Compound, Symmetry, Functional, Elastic shear modulus [GPa], Young's modulus [GPa]
Ba2Sc2O5, P4/mmm, r²SCAN, 50, 132